Relaxed structures from a DFT study of rock-salt MgO with 8 Cd for Mg in 16 formula units; one quasi-random cell, stress-free

They can include metastable forms, forms that only their symmetry keeps from distorting, and reference structures, such as a clean host or a free molecule. Many lattices were held, and may come from another functional. Learned potentials proposed many of the starting structures, and made any amorphous part.

A crystal, started in the rock salt structure (8 Cd, 8 Mg and 16 O atoms), relaxed in PBEsol with the lattice free:
32
Lattice="4.4556 4.472 4.4704 4.4851 4.4721 -4.4999 -4.4855 4.502 -4.4704" pbc="T T T"
Cd 2.217 11.173 -4.581
Mg 2.287 6.686 -4.548
O 2.364 8.807 -4.547
Cd -0.033 8.941 -4.523
O -0.012 6.7 -4.429
Mg 4.464 6.729 -2.368
O 4.579 8.817 -2.435
Cd -2.236 4.459 -2.29
Cd 2.213 4.457 -2.293
O 4.476 4.584 -2.315
Mg -0.021 6.697 -2.301
O 2.236 6.687 -2.324
Cd 2.219 8.918 -2.308
Cd 4.482 11.13 -2.314
O 2.109 2.2 -2.176
O -0.013 4.438 -2.181
O 0.088 6.568 -0.171
O 6.689 9.038 -0.217
O -0.012 2.307 -0.055
Mg 0.019 4.421 -0.059
Mg 2.219 6.625 -0.061
O 4.347 6.685 -0.068
Cd -0.037 8.946 -0.075
O 2.201 8.92 -0.059
Cd 4.451 8.925 -0.074
Mg 2.175 2.264 -0.022
O 2.12 4.444 0.039
O 2.227 2.314 2.076
Mg 2.217 4.445 2.141
O 4.34 4.425 2.173
O 2.311 6.575 2.169
Mg 4.409 6.683 2.225

A crystal, started in the rock salt structure (8 Cd, 8 Mg and 16 O atoms), relaxed in r2SCAN+rVV10 with the lattice free:
32
Lattice="4.4411 4.4613 4.4584 4.4761 4.4616 -4.4936 -4.4761 4.4966 -4.4586" pbc="T T T"
Cd 2.207 11.151 -4.574
Mg 2.289 6.673 -4.539
O 2.363 8.784 -4.539
Cd -0.033 8.925 -4.514
O -0.015 6.688 -4.415
Mg 4.451 6.719 -2.374
O 4.57 8.795 -2.438
Cd 2.207 4.448 -2.292
Cd -2.232 4.453 -2.284
O 4.466 4.584 -2.313
Mg -0.022 6.686 -2.297
O 2.229 6.674 -2.323
Cd 2.21 8.901 -2.304
Cd 4.468 11.106 -2.31
O 2.098 2.196 -2.165
O -0.013 4.428 -2.171
O 0.087 6.551 -0.174
O 6.671 9.025 -0.227
O -0.013 2.304 -0.054
Mg 0.02 4.41 -0.06
Mg 2.212 6.605 -0.063
O 4.33 6.671 -0.068
Cd -0.042 8.927 -0.075
O 2.191 8.9 -0.06
Cd 4.436 8.906 -0.077
Mg 2.163 2.267 -0.019
O 2.111 4.435 0.039
O 2.22 2.312 2.068
Mg 2.209 4.436 2.131
O 4.322 4.414 2.166
O 2.303 6.559 2.162
Mg 4.389 6.669 2.224

A crystal, started in the rock salt structure (8 Cd, 8 Mg and 16 O atoms), relaxed in LDA with the lattice free:
32
Lattice="4.4051 4.4218 4.4203 4.4354 4.4218 -4.4507 -4.4359 4.4527 -4.4203" pbc="T T T"
Mg 2.261 6.611 -4.499
O 2.338 8.709 -4.497
Cd -0.034 8.842 -4.473
Cd 2.192 11.048 -4.531
O -0.011 6.626 -4.379
O 4.529 8.719 -2.41
Cd -2.211 4.41 -2.263
Cd 2.187 4.407 -2.267
O 4.426 4.533 -2.29
Mg -0.021 6.623 -2.275
O 2.21 6.612 -2.298
Mg 4.415 6.654 -2.343
Cd 2.194 8.819 -2.283
Cd 4.431 11.006 -2.29
O 2.085 2.176 -2.152
O -0.013 4.389 -2.155
O 0.086 6.493 -0.169
O 6.613 8.937 -0.217
O -0.012 2.282 -0.054
Mg 0.019 4.372 -0.058
Mg 2.193 6.551 -0.061
O 4.298 6.611 -0.068
Cd -0.039 8.847 -0.074
O 2.175 8.822 -0.058
Cd 4.401 8.826 -0.075
Mg 2.151 2.238 -0.022
O 2.095 4.395 0.039
O 2.202 2.289 2.053
Mg 2.191 4.395 2.117
O 4.29 4.376 2.149
O 2.284 6.5 2.144
Mg 4.359 6.608 2.2
